Computed values

CrOs4Ti2W in I4/mmm was studied in r2SCAN, where its K0 equals 286 GPa.

FeGa6MnN8 in P3m1 was studied in r2SCAN, where its E_form equals -0.47 eV atom⁻¹.

ReZr in R-3m (nonmagnetic calculation) was studied in r2SCAN, where its E_form equals -0.34 eV atom⁻¹.

Within r2SCAN, CrF4InRb in Cm is found to have an atomic volume of 19.3 Å^3/atom.